{"compound": "O monovacancy close to the am-SiO₂/beta-Ga₂O₃(2̄01) heterointerface", "system": "1.0 Å into the β-Ga2O3 from interface 1, at a site bonded to 3 Ga + 1 Si", "method": "HISS", "remark": "one site in one model; a metastable level in HSE06; the same calculation in HSE06 missed its lab check", "defect transition energy (+1/0) measured upward from the top of the β-Ga₂O₃ valence band [eV]": 4.21}